DFT results

According to r²SCAN+rVV10, SrAg4CdO4 (C2) has a directional harmonic mean hole mass ⟨1/m_h*⟩⁻¹ of 1.476 mₑ.

At the r²SCAN level, CuInW2O8 (P2, No. 3) (+2% uniaxial strain parallel to [001]) (remark: doubtful) shows a directional harmonic mean hole mass ⟨1/m_h*⟩⁻¹ of 2.689 mₑ.